Computed values

1. orthorhombic Cu$_3$Se$_2$S (Amm2, orthorhombic): DFT (r2SCAN) minimum plasma frequency over all directions 1.56 eV, ω$_p$ (maximum over directions) 3.81 eV, Fermi velocity (RMS average) 4.72 10⁵ m/s, bulk resistivity times mean free path, ρ$_{0λ}$ 23.8 10⁻¹⁶ Ω m², ρλ along the best axis 16.2 10⁻¹⁶ Ω m², ρλ along the worst axis 90.8 10⁻¹⁶ Ω m²
2. cubic perovskite potassium magnesium hydride, carriers: holes: PBEsol, with HSE06's band energies μ$_p$ along the axis of maximum hole mobility, from full matrix elements 200 cm²/Vs, weighted hole mobility μ(m*$_{DOS}$/m$_e$)^(3/2) 410 cm²/Vs, τ$_m$ (holes) 78 fs, acoustic-phonon contribution to the hole resistivity, to the nearest 5% 20 %, m*$_{DOS}$,h (HSE06 bands) 1.64 m_e
3. hexagonal ScCuSn (P6$_3$mc, hexagonal): hybrid DFT (HSE06) calculated electronic band gap 0.0 eV
4. KClF (I4/mmm): hybrid DFT (HSE06) calculated electronic band gap 4.5 eV